Simulation summary

r2SCAN meta-GGA run on SiO2 on Si0.75Ge0.25(001) coherently strained to Si, Si dangling bond (backed by two Si and one Ge, a centre of the Pb family) with added CH3 near the interface, depth in Si0.75Ge0.25 = 0.9 Å, relative to interface 1 (remark: one site in one model; its depth differs with its charge; this method missed its lab check) finished: d(C-H), q = 0 = 1.086 Å, carbon–hydrogen harmonic stretching wavenumber, charge state 0 = 3140 cm^-1, anharmonic C-H stretch wavenumber, charge state 0 = 3024 cm^-1, harmonic C-D stretch wavenumber at charge state 0 = 2305 cm^-1, ν_anh(C-D), charge 0 = 2242 cm^-1